Relaxed structures from a DFT study of the reaction Ge-Ge + HCl → Ge-Cl + H-Ge of one molecule with one Ge-Ge bond in amorphous GeSe

They can include metastable forms, forms that only their symmetry keeps from distorting, and reference structures, such as a clean host or a free molecule. Many lattices were held, and may come from another functional. Learned potentials proposed many of the starting structures, and made any amorphous part.

A cell of the film after the reaction (1 Cl, 52 Ge, 1 H and 52 Se atoms), relaxed in r2SCAN+rVV10:
106
Lattice="14.0916 0.0484 0.2731 0.0524 14.2498 0.4409 0.2779 0.4466 14.1601" pbc="T T T"
Se 13.655 0.656 0.343
Se 2.948 1.52 0.438
Se 6.09 2.152 0.365
Ge 3.324 6.826 0.701
Ge 0.797 6.447 0.757
Ge 0.792 2.494 0.853
Ge 8.13 3.347 1.213
Se 8.217 12.912 1.175
Se 2.05 10.795 1.396
Ge 8.654 0.853 1.507
Se 11.255 3.332 1.82
Ge 3.317 8.903 2.201
Ge 4.584 1.529 2.485
H 10.094 0.585 2.636
Se 5.585 9.663 2.596
Se 3.662 5.24 2.659
Ge 6.062 6.342 2.676
Ge 13.208 6.562 2.917
Se 4.54 13.282 2.88
Se 12.685 8.883 3.02
Ge 8.286 11.453 3.077
Se 0.615 2.752 3.22
Se 0.856 13.223 3.212
Ge 11.167 1.541 3.361
Se 8.949 7.954 3.36
Se 7.454 4.24 3.453
Ge 11.526 4.878 3.6
Ge 13.457 0.728 3.843
Se 7.369 0.825 4.097
Se 10.37 12.431 4.118
Ge 6.536 12.906 4.101
Ge 9.293 5.75 4.154
Se 2.366 8.461 4.467
Se 0.28 5.928 4.722
Ge 5.83 9.216 4.936
Ge 3.268 6.102 5.072
Se 5.806 6.743 5.151
Se 3.379 0.751 5.295
Ge 8.319 9.265 5.308
Ge 12.173 8.92 5.363
Se 10.343 2.034 5.481
Ge 12.834 3.96 5.545
Ge 1.563 13.364 5.5
Ge 10.381 10.64 5.678
Se 13.893 10.471 6.066
Se 13.639 0.308 6.174
Ge 3.725 9.674 6.174
Ge 9.04 14.055 6.211
Se 6.28 12.122 6.363
Ge 9.075 5.814 6.588
Ge 1.884 2.284 6.801
Ge 13.18 7.208 6.971
Ge 2.644 11.778 7.083
Se 11.428 5.384 7.219
Se 8.738 8.031 7.336
Ge 4.48 13.448 7.336
Se 3.908 3.619 7.753
Ge 7.638 4.104 7.808
Se 7.388 0.745 7.931
Se 10.649 11.631 7.856
Se 4.159 8.341 8.069
Ge 12.924 10.89 8.193
Ge 2.108 6.909 8.348
Se 1.819 0.532 8.632
Se 11.088 0.56 8.841
Se 13.781 3.623 8.866
Ge 1.059 11.283 8.958
Ge 9.602 3.956 9.399
Se 12.568 8.842 9.41
Se 6.59 5.679 9.508
Ge 0.898 8.837 9.53
Ge 5.102 14.525 9.513
Ge 11.703 2.737 9.631
Ge 8.847 0.564 9.724
Ge 3.099 3.845 9.939
Se 5.332 12.061 9.96
Ge 1.145 2.287 10.06
Ge 8.751 9.674 10.444
Se 10.307 5.962 10.527
Se 2.808 6.07 10.608
Ge 8.225 7.152 10.702
Se 8.582 2.538 11.195
Ge 0.827 12.098 11.341
Se 4.629 2.695 11.422
Ge 6.662 4.175 11.567
Se 8.865 12.973 11.661
Ge 1.115 9.632 11.884
Ge 6.638 12.096 11.889
Se 12.027 2.928 11.956
Ge 13.743 1.332 12.131
Se 12.934 13.385 12.073
Se 7.019 9.789 12.243
Se 10.566 9.463 12.256
Se 3.471 9.569 12.323
Se 2.537 13.384 12.331
Ge 12.127 7.428 12.471
Se 7.596 6.699 13.097
Ge 9.531 5.032 13.309
Se 0.762 4.828 13.607
Ge 3.549 11.637 13.552
Ge 4.393 3.991 13.697
Cl 10.457 1.396 14.023
Se 13.901 8.721 13.992
Se 5.65 12.684 13.987
Ge 8.987 8.701 14.102
Se 10.886 6.758 14.552

A cell of the film with the gas or its products, at a minimum along the reaction's path (1 Cl, 52 Ge, 1 H and 52 Se atoms), relaxed in r2SCAN+rVV10:
106
Lattice="14.0916 0.0484 0.2731 0.0524 14.2498 0.4409 0.2779 0.4466 14.1601" pbc="T T T"
Se 13.589 0.593 0.41
Se 2.892 1.467 0.368
Se 6.068 2.182 0.364
Se 10.811 6.44 0.466
Ge 0.881 6.39 0.749
Ge 3.424 6.736 0.683
Ge 0.748 2.478 0.789
Se 8.631 13.541 0.981
Ge 8.112 3.392 1.141
Se 2.16 10.772 1.299
Se 11.465 3.392 1.646
Ge 8.834 1.118 1.972
Ge 3.433 8.883 2.123
Ge 4.488 1.579 2.415
Se 5.644 9.74 2.624
Ge 8.546 11.691 2.597
Se 3.733 5.18 2.672
Ge 6.096 6.355 2.675
Se 4.529 13.333 2.781
Ge 13.236 6.541 2.87
Se 12.712 8.865 2.91
Ge 11.056 1.449 2.995
Se 0.827 13.14 3.134
Se 0.6 2.665 3.162
Se 7.472 4.275 3.413
Se 8.964 7.95 3.393
Ge 11.579 4.826 3.531
Ge 13.357 0.657 3.652
Ge 6.599 12.873 3.824
Se 7.403 0.839 3.966
Ge 9.34 5.723 4.152
Se 10.346 12.609 4.152
Se 2.397 8.428 4.34
Se 0.29 5.916 4.707
Ge 5.83 9.286 4.97
Ge 3.319 6.107 5.051
Se 5.833 6.78 5.142
Se 10.428 2.085 5.194
Ge 12.103 8.865 5.234
Se 3.197 0.731 5.293
Ge 8.327 9.235 5.362
Ge 1.404 13.281 5.443
Ge 12.877 3.879 5.477
Ge 10.363 10.656 5.591
Se 13.904 10.285 6.018
Ge 3.636 9.607 6.133
Se 6.296 12.206 6.142
Ge 9.182 14.162 6.085
Se 13.489 14.468 6.428
Ge 9.11 5.782 6.605
Ge 1.707 2.254 6.806
Ge 13.088 7.133 6.891
Ge 2.573 11.722 7.013
Se 11.426 5.201 7.227
Ge 4.407 13.382 7.228
Se 8.897 8.038 7.346
Se 3.69 3.544 7.782
Se 10.69 11.6 7.765
Se 6.908 0.944 7.967
Ge 7.619 4.262 8.011
Se 4.049 8.202 7.979
Ge 12.925 10.756 8.127
Ge 1.99 6.749 8.266
Se 10.288 1.218 8.351
Se 1.735 0.527 8.654
Ge 1.02 11.164 8.909
Se 13.528 3.571 9.274
H 14.062 14.119 9.386
Ge 0.939 8.719 9.459
Se 12.586 8.778 9.453
Cl 12.751 13.729 9.548
Ge 4.925 14.251 9.536
Ge 9.546 4.18 9.649
Se 6.616 5.984 9.594
Ge 8.394 0.932 9.725
Se 5.598 11.831 9.814
Ge 11.427 2.681 9.875
Ge 2.955 3.727 10.005
Ge 0.971 2.148 10.238
Se 2.641 5.978 10.567
Se 10.384 6.192 10.616
Ge 8.909 9.866 10.58
Ge 8.314 7.374 10.838
Se 4.645 2.685 11.342
Se 8.31 2.859 11.398
Ge 0.918 11.829 11.361
Ge 6.416 4.517 11.649
Se 8.824 13.317 11.571
Ge 1.412 9.434 11.833
Ge 6.716 12.207 11.82
Se 11.477 1.942 12.114
Se 2.668 13.232 12.099
Ge 13.594 0.896 12.204
Se 3.758 9.48 12.338
Se 10.78 9.593 12.333
Ge 12.288 7.521 12.502
Se 7.291 10.023 12.463
Se 13.102 12.794 12.717
Se 7.784 6.856 13.227
Ge 9.712 5.155 13.391
Se 0.787 4.809 13.53
Ge 3.692 11.619 13.486
Ge 4.366 3.962 13.627
Se 5.681 12.902 13.853
Se 14.136 8.743 13.982
Ge 9.276 8.826 14.237

A cell of the film with the gas or its products, at a minimum along the reaction's path (1 Cl, 52 Ge, 1 H and 52 Se atoms), relaxed in r2SCAN+rVV10:
106
Lattice="14.0916 0.0484 0.2731 0.0524 14.2498 0.4409 0.2779 0.4466 14.1601" pbc="T T T"
Se 6.106 2.165 0.32
Se 10.51 6.422 0.44
Se 13.576 0.754 0.45
Se 2.947 1.622 0.462
Ge 0.86 6.43 0.723
Ge 3.403 6.781 0.699
Ge 0.782 2.591 0.844
Se 8.587 13.621 0.936
Ge 8.098 3.363 1.204
Se 2.16 10.713 1.605
Se 11.411 3.382 1.673
Ge 8.841 1.107 2.031
Ge 3.427 8.805 2.256
Ge 8.546 11.651 2.416
Ge 4.635 1.584 2.464
Se 5.642 9.681 2.649
Se 3.68 5.181 2.659
Ge 6.072 6.354 2.708
Se 12.553 8.78 2.745
Ge 13.216 6.514 2.832
Se 4.581 13.345 2.814
Se 0.88 13.319 3.05
Ge 11.031 1.465 3.093
Se 0.579 2.81 3.2
Se 8.855 7.918 3.32
Se 7.425 4.261 3.449
Ge 11.548 4.836 3.522
Ge 13.38 0.776 3.664
Se 10.5 12.413 3.774
Ge 6.665 12.831 3.84
Se 7.417 0.813 4.009
Ge 9.312 5.721 4.117
Se 2.418 8.363 4.456
Se 0.238 5.966 4.707
Ge 5.828 9.255 4.985
Ge 3.297 6.03 5.069
Ge 11.931 8.749 5.059
Se 3.286 0.879 5.244
Se 5.801 6.755 5.182
Se 10.397 2.166 5.294
Ge 8.305 9.232 5.296
Ge 10.335 10.653 5.342
Ge 1.511 13.431 5.338
Ge 12.818 3.908 5.487
Se 13.796 10.131 5.741
Se 13.524 0.265 5.973
Ge 3.678 9.68 6.145
Se 6.313 12.187 6.183
Ge 9.199 14.233 6.236
Ge 9.078 5.785 6.553
Ge 13.008 7.198 6.818
Ge 1.822 2.279 6.943
Ge 2.626 11.855 6.89
Se 11.382 5.224 7.208
Ge 4.491 13.516 7.188
Se 8.889 8.044 7.284
Se 7.461 0.963 7.548
Se 10.647 11.529 7.545
Se 3.616 3.931 7.819
Ge 7.521 4.193 7.812
Ge 12.827 10.607 7.829
Se 4.098 8.412 8.084
Ge 1.981 7.129 8.422
Ge 0.819 11.342 8.541
Se 10.945 0.425 8.879
Se 2.185 0.663 8.896
Ge 4.851 0.489 8.96
Se 13.594 3.416 9.046
Cl 13.684 13.236 9.249
Ge 9.508 3.928 9.393
Ge 8.653 0.599 9.512
Se 6.578 5.84 9.52
Se 12.539 8.846 9.485
Ge 0.819 9.064 9.673
Ge 11.495 2.558 9.779
Se 4.854 12.303 10.03
Ge 2.908 4.042 10.061
Ge 1.072 2.322 10.274
Ge 8.875 9.696 10.366
Se 10.332 5.888 10.515
H 1.429 12.223 10.483
Se 2.639 6.281 10.694
Ge 8.32 7.19 10.691
Se 8.342 2.477 11.107
Se 8.649 12.915 11.324
Se 4.537 2.843 11.391
Ge 6.593 4.282 11.529
Ge 6.455 12.07 11.724
Se 6.896 9.756 11.875
Ge 1.189 9.725 12.042
Ge 0.918 12.177 11.969
Se 11.623 2.51 12.159
Ge 13.593 1.254 12.258
Se 10.53 9.586 12.34
Ge 12.034 7.529 12.485
Se 3.538 9.642 12.466
Se 12.897 13.232 12.543
Se 7.593 6.734 13.05
Se 2.523 13.518 13.025
Ge 9.515 5.058 13.382
Se 0.815 4.857 13.513
Ge 4.436 4.068 13.732
Ge 3.701 11.65 13.823
Se 13.933 8.699 13.99
Se 5.87 12.634 13.98
Ge 8.927 8.722 14.126

A cell of the film after the reaction (1 Cl, 52 Ge, 1 H and 52 Se atoms), relaxed in r2SCAN+rVV10:
106
Lattice="14.0916 0.0484 0.2731 0.0524 14.2498 0.4409 0.2779 0.4466 14.1601" pbc="T T T"
Se 6.108 2.164 0.322
Se 10.513 6.401 0.403
Se 13.576 0.787 0.451
Se 2.955 1.645 0.485
Ge 0.859 6.446 0.696
Ge 3.402 6.786 0.692
Ge 0.787 2.611 0.857
Se 8.588 13.62 0.936
Ge 8.111 3.355 1.197
Se 11.41 3.37 1.677
Se 2.16 10.689 1.661
Ge 8.848 1.1 2.034
Ge 3.428 8.779 2.278
Ge 8.532 11.646 2.412
Ge 4.648 1.598 2.476
Se 3.677 5.167 2.645
Se 5.647 9.658 2.647
Ge 6.07 6.337 2.701
Se 12.519 8.765 2.698
Ge 13.214 6.51 2.802
Se 4.573 13.354 2.833
Se 0.902 13.344 3.037
Ge 11.036 1.459 3.107
Se 0.578 2.821 3.216
Se 8.85 7.913 3.313
Se 7.432 4.25 3.44
Ge 11.546 4.839 3.511
Ge 13.39 0.778 3.679
Se 10.486 12.41 3.771
Ge 6.66 12.829 3.845
Se 7.424 0.807 4.014
Ge 9.311 5.719 4.11
Se 2.432 8.327 4.479
Se 0.235 5.971 4.686
Ge 11.901 8.73 5.014
Ge 5.834 9.227 4.978
Ge 3.305 5.988 5.064
Se 5.804 6.73 5.181
Se 3.317 0.89 5.259
Se 10.399 2.155 5.307
Ge 8.301 9.219 5.296
Ge 10.324 10.644 5.329
Ge 1.549 13.445 5.319
Ge 12.814 3.92 5.478
Se 13.779 10.113 5.662
Se 13.56 0.249 5.986
Ge 3.699 9.67 6.142
Se 6.325 12.182 6.192
Ge 9.199 14.218 6.241
Ge 9.075 5.775 6.546
Ge 12.998 7.205 6.783
Ge 1.844 2.3 6.935
Ge 2.654 11.853 6.857
Se 11.38 5.229 7.204
Ge 4.51 13.514 7.207
Se 8.886 8.033 7.282
Se 10.671 11.518 7.527
Se 7.468 0.944 7.569
Se 3.642 3.935 7.825
Ge 7.508 4.178 7.795
Ge 12.848 10.576 7.761
Se 4.122 8.44 8.102
Ge 1.995 7.165 8.424
Ge 0.83 11.308 8.458
Se 10.96 0.417 8.901
Se 2.168 0.675 8.883
Ge 4.845 0.488 8.985
Se 13.585 3.424 9.027
Cl 13.701 13.143 9.3
Ge 9.486 3.918 9.385
Ge 8.663 0.583 9.53
Se 6.547 5.819 9.505
Se 12.557 8.868 9.468
Ge 0.838 9.099 9.676
Ge 11.489 2.569 9.773
Ge 2.904 4.055 10.057
Se 4.83 12.31 10.079
Ge 1.061 2.338 10.26
Ge 8.834 9.69 10.348
Se 10.297 5.894 10.492
H 1.484 12.38 10.574
Se 2.629 6.295 10.692
Ge 8.277 7.184 10.672
Se 8.338 2.474 11.109
Se 8.647 12.901 11.344
Se 4.515 2.841 11.4
Ge 6.576 4.271 11.522
Ge 6.447 12.069 11.758
Se 6.887 9.753 11.898
Ge 1.179 9.785 12.044
Ge 0.93 12.235 12.013
Se 11.624 2.555 12.154
Ge 13.586 1.285 12.259
Se 10.518 9.556 12.296
Ge 12.03 7.5 12.446
Se 3.522 9.658 12.494
Se 12.893 13.265 12.575
Se 7.573 6.729 13.041
Se 2.498 13.534 13.177
Ge 9.493 5.052 13.355
Se 0.828 4.862 13.507
Ge 4.442 4.081 13.739
Ge 3.695 11.647 13.879
Se 13.92 8.697 13.953
Se 5.875 12.621 14.018
Ge 8.928 8.713 14.1

A cell of the film with the gas or its products, at a minimum along the reaction's path (1 Cl, 52 Ge, 1 H and 52 Se atoms), relaxed in r2SCAN+rVV10:
106
Lattice="14.0916 0.0484 0.2731 0.0524 14.2498 0.4409 0.2779 0.4466 14.1601" pbc="T T T"
Se 6.153 2.209 0.335
Se 10.585 6.316 0.411
Se 13.737 0.758 0.471
Se 2.989 1.626 0.471
Ge 3.387 6.896 0.626
Ge 0.853 6.533 0.687
Ge 0.849 2.615 0.947
Se 8.656 13.676 0.959
Ge 8.14 3.396 1.207
Se 2.092 10.848 1.372
Se 11.516 3.386 1.712
Ge 8.889 1.161 2.055
Ge 3.39 8.962 2.145
Ge 4.655 1.64 2.451
Ge 8.59 11.732 2.466
Se 3.701 5.291 2.593
Ge 6.097 6.423 2.638
Se 5.626 9.784 2.582
Ge 13.265 6.586 2.836
Se 4.598 13.405 2.773
Se 12.721 8.898 2.885
Ge 11.078 1.506 3.142
Se 0.856 13.245 3.185
Se 0.649 2.74 3.311
Se 8.957 7.976 3.311
Se 7.45 4.327 3.418
Ge 11.601 4.89 3.528
Ge 13.388 0.732 3.776
Ge 6.672 12.894 3.795
Se 7.455 0.848 4.027
Se 10.458 12.559 3.951
Ge 9.352 5.77 4.104
Se 2.406 8.492 4.379
Se 0.336 5.964 4.636
Ge 5.85 9.334 4.921
Ge 3.315 6.142 5.004
Se 5.835 6.828 5.102
Ge 12.17 8.916 5.211
Se 3.277 0.823 5.269
Ge 8.345 9.267 5.271
Se 10.448 2.106 5.363
Ge 10.396 10.668 5.423
Ge 12.904 3.993 5.495
Ge 1.496 13.376 5.473
Se 13.922 10.425 5.937
Se 13.55 0.282 6.119
Ge 3.7 9.693 6.129
Se 6.328 12.199 6.103
Ge 9.26 14.111 6.114
Ge 9.144 5.831 6.551
Ge 1.84 2.339 6.841
Ge 13.196 7.238 6.883
Ge 2.637 11.809 7.029
Se 11.474 5.378 7.207
Ge 4.498 13.476 7.178
Se 8.828 8.07 7.279
Se 10.635 11.566 7.611
Se 3.883 3.648 7.739
Ge 7.691 4.092 7.734
Se 7.423 0.666 7.841
Se 4.156 8.329 7.994
Ge 12.913 10.829 8.039
Ge 2.101 6.931 8.337
Se 1.729 0.626 8.701
Se 11.06 0.575 8.816
Ge 1.003 11.317 8.88
Se 13.643 3.747 9.141
Se 12.59 8.761 9.284
Ge 9.594 3.927 9.41
Se 6.581 5.638 9.424
Ge 5.141 14.48 9.398
Ge 0.904 8.876 9.488
Ge 8.791 0.527 9.695
Se 5.338 12.006 9.803
Ge 11.643 2.691 9.855
Ge 3.113 3.911 9.939
Ge 1.143 2.417 10.133
H 11.556 12.947 10.199
Ge 8.695 9.617 10.409
Se 10.271 5.96 10.483
Se 2.865 6.144 10.597
Cl 11.613 11.669 10.597
Ge 8.177 7.108 10.669
Se 8.501 2.494 11.172
Ge 0.862 12.163 11.292
Se 4.593 2.697 11.411
Ge 6.625 4.164 11.509
Se 8.758 12.959 11.648
Ge 1.118 9.692 11.839
Ge 6.56 12.047 11.783
Se 11.786 2.59 12.218
Se 10.449 9.261 12.247
Se 6.97 9.758 12.195
Se 2.658 13.399 12.219
Ge 13.874 1.476 12.284
Se 3.474 9.589 12.311
Se 13.121 13.555 12.297
Ge 12.113 7.329 12.454
Se 7.547 6.624 13.06
Ge 9.534 5.012 13.353
Ge 3.577 11.676 13.529
Se 0.886 4.872 13.587
Ge 4.453 4.069 13.687
Se 13.892 8.749 13.913
Se 5.687 12.748 13.88
Ge 8.913 8.586 14.116

A cell of the film with the gas or its products, at a minimum along the reaction's path (1 Cl, 52 Ge, 1 H and 52 Se atoms), relaxed in r2SCAN+rVV10:
106
Lattice="14.0916 0.0484 0.2731 0.0524 14.2498 0.4409 0.2779 0.4466 14.1601" pbc="T T T"
Se 6.117 2.211 0.327
Se 2.943 1.644 0.442
Se 13.701 0.708 0.469
Se 10.582 6.421 0.46
Ge 0.747 6.536 0.736
Ge 3.267 6.886 0.755
Ge 0.784 2.593 0.935
Se 8.686 13.712 0.902
Ge 8.071 3.415 1.23
Se 2.098 10.886 1.326
Se 11.544 3.384 1.712
Ge 8.886 1.179 2.03
Ge 3.24 8.968 2.233
Ge 4.603 1.618 2.438
Ge 8.549 11.727 2.351
Se 5.507 9.734 2.599
Se 3.537 5.277 2.692
Ge 5.961 6.353 2.684
Se 4.547 13.384 2.757
Ge 13.141 6.657 2.877
Se 12.794 9.022 3.039
Ge 11.067 1.502 3.144
Se 8.854 7.808 3.237
Se 0.634 2.691 3.305
Se 0.805 13.15 3.298
Se 7.305 4.243 3.461
Ge 11.523 4.876 3.547
Ge 6.651 12.875 3.719
Ge 13.37 0.695 3.827
Se 10.387 12.493 3.909
Se 7.42 0.828 3.968
Ge 9.236 5.633 4.12
Se 2.272 8.59 4.532
Se 0.269 5.931 4.613
Ge 5.775 9.256 4.912
Ge 3.134 6.176 5.094
Se 5.695 6.782 5.142
Ge 8.229 9.126 5.147
Se 3.289 0.852 5.273
Ge 12.093 8.984 5.328
Ge 10.17 10.589 5.318
Se 10.399 2.127 5.351
Ge 12.841 3.954 5.498
Ge 1.516 13.38 5.564
Se 6.409 12.212 6.053
Ge 9.173 14.123 6.113
Se 13.571 0.326 6.184
Ge 3.717 9.707 6.194
Se 13.491 10.709 6.423
Ge 9.094 5.767 6.564
Ge 1.843 2.362 6.876
Ge 13.191 7.217 6.863
Ge 2.815 11.848 7.074
Ge 4.617 13.54 7.136
Se 11.454 5.392 7.205
Se 8.722 8.012 7.207
Se 9.889 11.35 7.572
Se 7.535 0.742 7.821
Se 3.829 3.769 7.772
Ge 7.64 4.1 7.837
Se 4.12 8.378 8.094
Ge 11.984 10.503 8.252
Ge 2.032 7.018 8.352
H 14.231 12.28 8.527
Se 1.834 0.667 8.742
Se 11.163 0.606 8.801
Ge 5.175 0.341 8.912
Ge 1.265 11.431 8.932
Se 13.657 3.756 9.159
Se 12.48 8.473 9.414
Ge 0.811 9.006 9.439
Ge 9.577 3.919 9.462
Se 6.593 5.706 9.519
Ge 8.936 0.519 9.668
Ge 11.642 2.699 9.826
Se 5.417 12.141 9.831
Ge 3.057 3.991 9.976
Cl 12.144 11.779 9.993
Ge 1.135 2.416 10.179
Ge 8.799 9.604 10.414
Se 10.295 5.908 10.575
Se 2.748 6.218 10.626
Ge 8.243 7.125 10.727
Se 8.496 2.439 11.189
Ge 1.057 12.201 11.345
Se 4.592 2.811 11.428
Se 8.963 12.859 11.519
Ge 6.676 4.187 11.568
Ge 1.165 9.738 11.84
Ge 6.71 12.086 11.776
Se 6.995 9.768 12.109
Se 11.76 2.541 12.198
Ge 13.813 1.395 12.271
Se 10.546 9.47 12.278
Se 3.529 9.612 12.272
Se 13.174 13.431 12.262
Se 2.758 13.477 12.366
Ge 12.106 7.463 12.493
Se 7.595 6.687 13.108
Ge 9.568 5.063 13.428
Ge 3.7 11.675 13.543
Se 0.816 4.883 13.608
Ge 4.413 4.108 13.724
Se 13.917 8.806 13.915
Se 5.841 12.722 13.909
Ge 8.953 8.719 14.102

A cell of the film after the reaction (1 Cl, 52 Ge, 1 H and 52 Se atoms), relaxed in r2SCAN+rVV10:
106
Lattice="14.0916 0.0484 0.2731 0.0524 14.2498 0.4409 0.2779 0.4466 14.1601" pbc="T T T"
Se 13.643 0.651 0.434
Se 2.902 1.598 0.421
Se 6.073 2.187 0.361
Se 10.607 6.468 0.481
Ge 3.307 6.828 0.688
Ge 0.739 2.565 0.845
Ge 0.775 6.469 0.767
Se 8.665 13.671 0.918
Ge 8.068 3.403 1.19
Se 2.113 10.874 1.395
Se 11.452 3.41 1.68
Ge 8.836 1.162 2.017
Ge 3.306 8.93 2.162
Ge 8.524 11.718 2.407
Ge 4.529 1.617 2.452
Ge 5.97 6.334 2.628
Se 5.549 9.731 2.598
Se 3.584 5.231 2.673
Se 4.498 13.375 2.789
Ge 13.151 6.593 2.916
Se 12.679 8.926 2.967
Ge 11.025 1.504 3.085
Se 0.585 2.762 3.207
Se 0.794 13.214 3.218
Se 8.868 7.878 3.308
Se 7.339 4.257 3.421
Ge 11.505 4.852 3.553
Ge 13.343 0.758 3.711
Ge 6.606 12.869 3.74
Se 7.383 0.825 3.97
Se 10.344 12.527 3.981
Ge 9.233 5.678 4.128
Se 2.285 8.501 4.385
Se 0.192 5.974 4.764
Ge 5.744 9.281 4.928
Ge 3.225 6.154 5.086
Se 5.732 6.778 5.089
Ge 8.208 9.16 5.241
Se 3.194 0.791 5.291
Se 10.367 2.113 5.3
Ge 12.026 8.911 5.264
Ge 10.182 10.607 5.401
Ge 12.787 3.911 5.519
Ge 1.373 13.38 5.527
Se 13.418 0.347 6.047
Ge 3.594 9.631 6.135
Se 13.719 10.473 6.126
Se 6.343 12.181 6.063
Ge 9.161 14.128 6.101
Ge 9.006 5.761 6.57
Ge 1.764 2.323 6.867
Ge 13.024 7.19 6.92
Ge 2.643 11.806 7.002
Ge 4.503 13.449 7.148
Se 11.344 5.282 7.209
Se 8.74 8.015 7.266
Se 10.174 11.422 7.653
Se 3.76 3.674 7.772
Se 7.408 0.778 7.855
Ge 7.571 4.133 7.922
Se 3.983 8.089 7.876
Ge 12.418 10.792 8.044
Ge 1.842 6.845 8.408
Se 1.687 0.599 8.696
Se 10.992 0.655 8.776
Cl 13.265 12.558 8.935
Se 13.596 3.744 9.227
Ge 1.886 11.093 9.22
Ge 5.148 14.524 9.364
Ge 9.555 4.006 9.511
Se 6.576 5.797 9.571
Ge 0.893 8.884 9.602
Se 12.555 9.044 9.62
Ge 8.8 0.626 9.71
H 3.3 10.71 9.729
Ge 11.569 2.696 9.861
Se 5.579 12.118 9.891
Ge 3.02 3.863 9.991
Ge 1.06 2.318 10.18
Ge 8.797 9.707 10.486
Se 10.328 6.019 10.557
Se 2.72 6.095 10.629
Ge 8.26 7.207 10.769
Se 8.437 2.571 11.26
Se 4.607 2.72 11.398
Ge 1.096 12.082 11.377
Ge 6.577 4.268 11.605
Se 8.995 13.002 11.599
Ge 6.768 12.171 11.891
Ge 1.261 9.645 11.98
Ge 13.729 1.216 12.218
Se 11.676 2.363 12.21
Se 7.037 9.849 12.24
Se 13.135 13.219 12.193
Se 10.54 9.589 12.366
Se 2.75 13.439 12.378
Ge 12.099 7.565 12.546
Se 3.615 9.548 12.492
Se 7.631 6.744 13.14
Ge 9.606 5.111 13.426
Se 0.756 4.873 13.558
Ge 3.722 11.699 13.627
Ge 4.397 4.048 13.684
Se 13.947 8.795 14.022
Se 5.835 12.809 13.995
Ge 8.921 8.804 14.159
